DFT results

Within PBEsol, orthorhombic Sr₂LaTaO₆ (Pmm2, orthorhombic) is found to have a ΔE_f of -3.0 eV atom⁻¹.

Within PET-MAD-S 1.6 (machine-learned potential), Nb2Ti6Si7Ge (Pmmm) is found to have a ΔE_f of -0.5 eV atom⁻¹.

A sheet of PbSnO2 was studied in PBEsol (remark: doubtful), where its ionization potential equals 5.8 eV.

Within LAK, tetragonal Fe₂Co₂N (P4/mmm, tetragonal) is found to have a net spin moment of 1.8 μ_B/atom.

cubic Cu₃Sn₄O₁₂ (Im-3, cubic) was studied in PBEsol, where its ΔE_f equals -1.3 eV atom⁻¹.

Within PBE, gamma-TiCu (P4/nmm) (-1% biaxial strain in the (100) plane) is found to have a N(E_F) of 0.611 states/eV per atom and a Fermi-surface average of v_F of 3.876 10⁵ m/s.

Within PBEsol, tetragonal CaPbTi₂O₆ (P4/mmm, tetragonal) (pressurized to 8 GPa) is found to have a cell volume per atom of 11 Å³/atom.

trigonal Al₂B₂N₃As (P3m1, trigonal) was studied in LDA, where its D(E) averaged from about 0.2 eV below to about 0.2 eV above E_F equals 0.076 states/eV per atom.

Within PET-OMAD-S (machine-learned potential), hexagonal TaNb₅As₆ (P-6m2, hexagonal) is found to have a frequency of the lowest Γ-point optical mode (negative values denote imaginary frequencies) of 62.54 1/cm.

Within RPBE, RuNi2Ge (Fm-3m) is found to have a theoretical VBM–CBM gap of 0.0 eV.

Within PBEsol, monoclinic Sr₂HfTiO₆ (C2/m, monoclinic) is found to have a mean distance between the titanium site and the 6 closest atoms of 1.961 Å.

Within vdW-DF2, orthorhombic ordered Ge₀.₅Si₀.₅O₂ (Cmmm, orthorhombic) (+2.4% (001) biaxial strain) is found to have an E_strained − E_unstrained of 9.363 meV per atom and an average in-plane stress (tensile positive) of 6.236 GPa.